First-principles data

r2SCAN+D3(BJ) run on ReNb2S3Se3 (space group P3m1) finished: computed band gap = 0.00 eV
TASK run on AlSiO3 (space group P-31m) finished: computed band gap = 6.91 eV